First-principles data

| compound | symmetry | functional | bulk modulus [GPa] |
|---|---|---|---|
| CsAlTe2 | #15 | DFT (PBEsol) | 12 |